Q: What does PW6B95-D3(BJ)//ωB97X-D3(BJ) give for the ligand-exchange pathway from AlH(CH3)2 + BCl3 to AlH(CH3)Cl + BCl2CH3 in the gas phase (remark: not checked against measurements)?
A: The reaction enthalpy ΔHr (298 K) is -108.5 kJ mol⁻¹.

Q: What does CCSD(T)//PBE0-D3(BJ) give for the gas-phase reaction ZrCp(NMe2)3 + H2O → Zr(NMe2)3(OH) + CpH (remark: not checked against measurements)?
A: The ΔrH(298 K) is 31.3 kJ mol⁻¹.

Task: estimate the optB88-vdW//PBE0-D3(BJ) result for the gas-phase reaction CH3C(CH2)CCH → CH2C(CH2)CCH + H (remark: not checked against measurements).
Answer: heat of reaction, ΔH, at 298 K 363.6 kJ mol⁻¹

Task: estimate the RPBE//PBE0-D3(BJ) result for the gas-phase reaction Co(EtCp)2 → Co + [CH3][CH2][C]1[CH][CH][CH][CH]1[CH]1[CH][CH][CH][C]1[CH2][CH3] (remark: not checked against measurements; a ground state's spin is unsure).
Answer: heat of reaction, ΔH, at 298 K 430.1 kJ mol⁻¹

Task: estimate the RPBE//PBE0-D3(BJ) result for the gas-phase reaction Rh(EtCp)(cod) → Rh(cyclo[C(CH2)CHCHCHCH])(cod) + CH3 (cod: 1,5-cyclooctadiene) (remark: not checked against measurements).
Answer: heat of reaction, ΔH, at 298 K 272.4 kJ mol⁻¹

Q: What does optB88-vdW//PBE0-D3(BJ) give for the gas-phase reaction cyclo[CH2CHCHCH2CHCHCHCH] → cyclo[CH2CHCHCHCHCHCHCH] + H?
A: The heat of reaction, ΔH, at 298 K is 286.9 kJ mol⁻¹.

Task: estimate the ωB97M-V//PBE0-D3(BJ) result for the gas-phase reaction Ga(NMe2) → GaH + MeN=CH2 (remark: not checked against measurements).
Answer: ΔrH(298 K) 170.7 kJ mol⁻¹, reaction Gibbs free energy at 298 K and 1 bar 128 kJ mol⁻¹, reaction Gibbs free energy at 500 K and 1 bar 98 kJ mol⁻¹ and reaction Gibbs free energy at 700 K and 1 bar 69 kJ mol⁻¹

Task: estimate the r2SCAN-D4//ωB97X-D3(BJ) result for the gas-phase oxidative addition Ru(CO)3 + SiH4 → RuH(SiH3)(CO)3 (remark: the same calculation in ωB97M-V missed its lab check on transition metals' reaction enthalpies).
Answer: reaction enthalpy ΔHr (298 K) -161.0 kJ mol⁻¹

Q: What does PBE0-D3(BJ)//ωB97X-D3(BJ) (ωB97X-V for some structures) give for the gas-phase oxidative addition Ru(cymene) + SiH2Cl2 → RuH(SiHCl2)(cymene) (cymene: p-cymene) (remark: the same calculation in ωB97M-V missed its lab check on transition metals' reaction enthalpies)?
A: The reaction enthalpy ΔHr (298 K) is -263.6 kJ mol⁻¹.

Q: What does CCSD(T)//PBE0-D3(BJ) give for the gas-phase reaction Al(iPr-amd)I2 → Al(iPr-amd)I + I (iPr-amd: N,N'-diisopropylacetamidinate) (remark: not checked against measurements)?
A: The heat of reaction, ΔH, at 298 K is 366.8 kJ mol⁻¹.

Q: What does ωB97M-V//PBE0-D3(BJ) give for the gas-phase reaction TaF4(OEt) → TaF4(OH) + C2H4 (remark: not checked against measurements)?
A: The ΔrH(298 K) is 72.2 kJ mol⁻¹, the reaction Gibbs free energy at 298 K and 1 bar is 28 kJ mol⁻¹, the reaction Gibbs free energy at 500 K and 1 bar is -6 kJ mol⁻¹ and the reaction Gibbs free energy at 700 K and 1 bar is -39 kJ mol⁻¹.

Task: estimate the PBE0-D3(BJ)//ωB97X-D3(BJ) result for the ligand-exchange pathway from MoOCl4 + SiH2I2 to MoOCl3I + SiH2ClI in the gas phase (remark: not checked against measurements).
Answer: reaction enthalpy ΔHr (298 K) -13.6 kJ mol⁻¹

Task: estimate the ωB97M(2)//PBE0-D3(BJ) result for the gas-phase reaction RuO3 → RuO2 + O (remark: not checked against measurements).
Answer: heat of reaction, ΔH, at 298 K 447.0 kJ mol⁻¹

Task: estimate the r2SCAN-D4//PBE0-D3(BJ) result for the gas-phase reaction AlFI2 → AlF + I2 (remark: not checked against measurements).
Answer: heat of reaction, ΔH, at 298 K 350.5 kJ mol⁻¹

Q: What does ωB97M-V//ωB97X-D3(BJ) give for the gas-phase ligand exchange GaF3 + AlI3 → GaF2I + AlFI2 (remark: not checked against measurements)?
A: The reaction enthalpy ΔHr (298 K) is -85.1 kJ mol⁻¹, the ΔG_rxn (100 °C, 1 bar) is -93.4 kJ mol⁻¹, the ΔG_rxn (200 °C, 1 bar) is -95.9 kJ mol⁻¹, the ΔG_rxn (300 °C, 1 bar) is -98.5 kJ mol⁻¹ and the ΔG_rxn (400 °C, 1 bar) is -101.1 kJ mol⁻¹.

Q: What does CCSD(T)//ωB97X-D3(BJ) give for the gas-phase formation of SiH2ClNHN(CH3)2 and HCl from SiH2Cl2 and (CH3)2NNH2 by protonolysis?
A: The reaction enthalpy ΔHr (298 K) is 19.7 kJ mol⁻¹.

Task: estimate the r2SCAN+rVV10//PBE0-D3(BJ) result for the gas-phase reaction Ru(hfac)2(CO)2 → Ru(hfac)(CO)2 + hfac (hfac: hexafluoroacetylacetonate) (remark: not checked against measurements).
Answer: heat of reaction, ΔH, at 298 K 348.4 kJ mol⁻¹

Task: estimate the ωB97M(2)//PBE0-D3(BJ) result for the gas-phase reaction IrO2 → IrO + O (remark: not checked against measurements; spin-orbit coupling is treated only roughly).
Answer: heat of reaction, ΔH, at 298 K 581.2 kJ mol⁻¹

Task: estimate the PBE0-D3(BJ) result for the gas-phase reaction TaCl4(OEt) → TaCl4(OH) + C2H4 (remark: not checked against measurements).
Answer: ΔrH(298 K) 95.2 kJ mol⁻¹ and reaction entropy at 298 K and 1 bar 154 J/(mol K)

Q: What does r2SCAN-D4//PBE0-D3(BJ) give for the gas-phase reaction B(OiPr)3 + H2O → B(OH)(OiPr)2 + iPrOH (remark: not checked against measurements)?
A: The ΔrH(298 K) is 6.1 kJ mol⁻¹.

Task: estimate the PBE0-D3(BJ) result for the gas-phase reaction CH3CH(OH)CH2NCH2 → CH3CH(CH2)OH + CH2N (remark: not checked against measurements).
Answer: heat of reaction, ΔH, at 298 K 309.4 kJ mol⁻¹ and reaction entropy at 298 K and 1 bar 191 J/(mol K)

Q: What does optB88-vdW//PBE0-D3(BJ) give for the gas-phase reaction cyclo[C(CH2)CHCHCHCH] → cyclo[C(CH)CHCHCHCH] + H?
A: The heat of reaction, ΔH, at 298 K is 459.6 kJ mol⁻¹.

Task: estimate the PBE0-D3(BJ)//ωB97X-D3(BJ) result for the ligand-exchange pathway from IrCl3 + AlH3 to IrHCl2 + AlH2Cl in the gas phase (remark: not checked against measurements; strong spin-orbit coupling is left out).
Answer: reaction enthalpy ΔHr (298 K) -184.4 kJ mol⁻¹

Q: What does CCSD(T)//ωB97X-D3(BJ) give for the gas-phase formation of Pt(CH3O)Cl(CO)2 and HCl from PtCl2(CO)2 and CH3OH by protonolysis (remark: the same calculation in ωB97M-V missed its lab check on transition metals' reaction enthalpies)?
A: The reaction enthalpy ΔHr (298 K) is 68.9 kJ mol⁻¹.